Si2N2O [Cmc21], Sb substituting for Si, 1 in 12 by DFT-PBEsol => total magnetization of the cell 1 Bohr magnetons, highest spin moment of any atom 0.213 Bohr magnetons
Hg5S3Se2 [R3m, #160] by DFT-PBEsol => V/N 27 Å^3/atom
MoSeTe [P-3m1, #164], free-standing 2D crystal, 4-layer stack by PBE+D3(BJ) => nearest-neighbor distance averaged over all atoms 2.598 Å, z_max − z_min of the atomic positions 23.28 Å, mean interlayer spacing ⟨d⟩ 6.566 Å
NbGe2 (niobium digermanide) [I4/mmm, #139], (001) slab, film thickness 4.2 Å by SevenNet-0 (machine-learned potential) => surface energy γ 0.8 J m-2
Pt3Si4Zr [Pm, #6], Ge_Si defect (site 3 of 4), sublattice concentration 1/16 by DFT-r2SCAN => cell parameter a 5.711 Å, unit-cell edge length b 3.664 Å, unit-cell parameter c 6.250 Å, average distance from the dopant site to its 8 nearest neighbors 2.761 Å, relative change in volume per atom 0.716 %
MoPd2Si4Ti [P4/mmm, #123], neutral H_i defect, supercell size: 32 atoms, reference: pure elements by PET-MAD-S 1.6 (machine-learned potential) => formation energy 1.0 eV
C2NbSi [R3m, #160] by DFT-PBEsol => cell parameter a 3.184 Å, unit-cell parameter c 16.58 Å
Ga2AlPAs2 [P3m1], (11-20) surface, 6.0 Å film by DFT-PBE => calculated energy band gap 0.4 eV
AuPdSn8 [C222, #21], (010) slab, film thickness 17.7 Å by DFT-PBE => nearest-neighbor distance averaged over all atoms 2.819 Å, film thickness (nucleus to nucleus) 14.52 Å, minimum nearest-neighbour distance 2.774 Å
C5GeSi4Sn2 [Cm, #8], Sb_Si defect (site 1 of 4), sublattice concentration 1/12 by PBEsol+D3(BJ) (remark: doubtful: it includes the strain energy of another functional's geometry) => substitution energy E_sub 3.2 eV
Ag3PS4 (silver thiophosphate) [Pmn2_1, #31], (100) slab, film thickness 7.5 Å by DFT-r2SCAN => surface energy γ 0.3 J m-2
CuY, (110)-oriented film, t ≈ 7 Å, outermost Y atoms replaced with Zn by DFT (LDA) => WF 4.5 eV
SnGeSSe [R3m], (11-20) surface, 8.0 Å film by DFT-PBEsol => calculated direct band gap 0.797 eV
ZnTe (zinc telluride) [F-43m, #216], (110) slab, film thickness 13.1 Å by DFT (LDA) => CBM depth below vacuum 3.5 eV; vs experiment: ZnTe (cubic, F-43m): electron affinity 3.53 eV (298 K)
MgZn4S5, (11-20) film, about 8 Å thick (on the ordered crystal's own axes), with Te for the outermost S by revPBE => CBM depth below vacuum 3.1 eV
GaLi2PTe [P4/mmm, #123], (110) slab, film thickness 5.1 Å by DFT-PBEsol => N(E) within ~0.2 eV of EF 0.534 states/eV per atom